First-principles data

Formula & Space group & Functional & Remark & Energy of mixing from W3Al4 and Mo3Al4 in the I4/mmm structure [meV/atom] \\
\hline
ordered Mo$_{2.5}$W$_{0.5}$Al$_4$ & No. 38 & DFT (PBEsol) & doubtful: the cell and its end members may not have kept one structure & -2.780 \\